First-principles data

## trigonal KLiZn2As2 in P-3m1
r2SCAN+rVV10 results
modulus of rigidity: 27 GPa
elastic modulus: 68 GPa

## K4ZnMnV4O14 in P-4
r2SCAN+U results
calculated band gap: 2.45 eV

## cubic ScIrAl2 in Fm-3m
a learned potential, on a structure that the potential relaxed and DFT didn't results
volume after relaxation with a machine-learning interatomic potential instead of DFT: 15.18 Å³ per atom
energy of formation ΔEf from a machine-learned interatomic potential at the geometry optimized with that potential rather than DFT: -0.732 eV per atom
MLIP energy above competing phases (MLIP-relaxed structure, no DFT relaxation): 201 meV atom⁻¹

## tetragonal magnesium dihydride
r2SCAN results
density: 1.45 g cm⁻³
ΔE vs. competing phases: -265 meV atom⁻¹
atomization energy per atom: 2.39 eV per atom
experimental value: density = 1.45 g/cm³, cohesive energy = 2.27 eV per atom

## cubic ZnIn2S4 in Fd-3m, temperature: 300, grain: 20
r2SCAN+rVV10 results
lattice thermal conductivity along the c axis at 300 K (BTE, r2SCAN): 7.24 W/(m·K)

## (0001) rhombohedral ScIr(BO3)2 surface in R-3
r2SCAN results
surface formation energy: 1.74 J/m2

## tetragonal indium(II) oxide in I4/mmm
evGW0 from r2SCAN results
lowest direct quasiparticle bandgap at the evGW₀ level: 2.05 eV

## orthorhombic KInAs4 in Fdd2
r2SCAN results
magnetic moment: 0.00 μB per atom